First-principles data

Cd2ZnRh4Fe [P4/mmm]; rVV10 (remark: not the ground state); bulk modulus: 154 GPa
V7Ir [I4/mmm]; HSE06; formation energy: -0.36 eV per atom
AlPt2Ti [P4/mmm]; r2SCAN; lowest Γ-point phonon frequency excluding acoustic modes (imaginary reported as negative): 81.36 cm-1
Mg2Pb2SeTe3 [P-4m2]; r2SCAN; mh* (harmonic average over directions): 0.656 mₑ
NiW3Ti2 [C2], P = 6 GPa; HSE06; calculated band gap: 0.00 eV
Pd5Co3 [P4/mmm], biaxially strained by +3% in the (001) plane; r2SCAN; cell volume per atom: 13.9 Å³/atom
NbFeLaBaO6 [I-4]; r2SCAN; cell volume per atom: 13.1 Å³/atom
Mg2GeSiO6 [Cc], +2.4% uniaxial strain along [001]; MACE-MPA-0 (machine-learned potential); strain energy: 3.205 meV atom⁻¹; uniaxial tensile stress (negative in compression): 3.670 GPa
Cd4SSe3 [P4/mmm]; PET-OMAD-S (machine-learned potential); formation energy: -0.48 eV per atom
Pt4NbSSe9 [P3m1]; optB88-vdW; N(E) within ~0.4 eV of EF: 0.264 states/eV per atom
Ti3GeO [Pm-3m], using the Ti3PbO cell parameters; LDA; calculated band gap: 0.00 eV
Ag2Sr2SeTeF2 [Cmm2]; r2SCAN; formation energy: -2.21 eV per atom
SrMnInP [P4/nmm]; EV93; net spin moment: 1.00 μB per atom
SnGe2SiSe8 [P-4]; MACE-MPA-0 (machine-learned potential); formation energy: -0.32 eV per atom
CuOCl [Pna21]; HSE06+D3(BJ); calculated direct band gap: 0.375 eV
C16H30Si2 [P-1], at 1.5 GPa; sX-LDA (remark: doubtful); mh* (harmonic average over directions): 2.854 mₑ
CuAg2FrTe2 [C2/m]; HSE06+BSE; binding energy of the first direct exciton: 0.523 eV; lowest bright exciton energy: 2.395 eV
CsVCl6 [F-43m]; LDA; formation energy: -1.75 eV per atom
Ta2YLaO8 [P2]; PBEsol; calculated band gap: 3.90 eV
Pd4CaO8 [R-3m], biaxially strained by +1.5% in the (0001) plane; r2SCAN; cell volume per atom: 14.3 Å³/atom
Pt3CoFe4B4 [Amm2]; PBEsol; calculated band gap: 0.00 eV
PbSbAsO6 [P312]; MACE-MPA-0 (machine-learned potential); formation energy: -1.52 eV per atom
α-As2Te3 [C2/m], +3% uniaxial strain along [001]; rev-vdW-DF2 (remark: doubtful: the gap is so narrow that the bands may be inverted); mh* (harmonic average over directions): 0.144 mₑ; vs lab value: unstrained As2Te3 (C2/m): hole mass 0.5 m_e
Mo2Co3Ni3 [P-6m2], on the lattice of Mo2Ru3Ni3; r2SCAN; nearest-neighbor distance averaged over all atoms: 2.591 Å; ⟨dNN⟩ (Co site, 12-fold coordination): 2.634 Å
Rb5CuBiP [R3m]; HSE06; ρ: 3.975 g/cm^3; nearest-neighbor distance averaged over all atoms: 3.138 Å; a-axis length: 6.119 Å; lattice parameter c: 28.25 Å; mean first-shell distance ⟨R⟩ for the P site: 2.193 Å
SnC [R-3m], using the GeC cell parameters; PBEsol; N(E) within ~0.2 eV of EF: 0.134 states/eV per atom
GaNiTlF6 [P312]; PBEsol; G_Hill: 16.27 GPa; E_Hill: 43.54 GPa; C11: 84.36 GPa; C12: 44.54 GPa; C13: 29.49 GPa; C33: 49.89 GPa
RbFeF6 [R-3]; r2SCAN; cell volume per atom: 14.6 Å³/atom
Al2Ga3P4Sb [R3m]; SevenNet-0 (machine-learned potential); C44: 20.33 GPa; ν_VRH: 0.334; calculated Vickers hardness (empirical relation): 3.849 GPa; polycrystalline P-wave velocity: 5.189 km s⁻¹; transverse wave speed cT in a polycrystalline solid: 2.588 km s⁻¹; Debye temperature derived from elastic moduli: 307.6 K
GaMn4C2As [P-6m2]; SCAN; cell volume per atom: 11.2 Å³/atom
CoIrMo [P21/m]; PBEsol; cell volume per atom: 13.1 Å³/atom
TiHfMg2N4 [P-1], P-1-ordered; PET-OMAD-S (machine-learned potential) (remark: doubtful: the cells may differ in a second way, such as a distortion that only some of them made, so their differences needn't come from the stated change); ΔE relative to the P2/m configuration: -3.522 meV atom⁻¹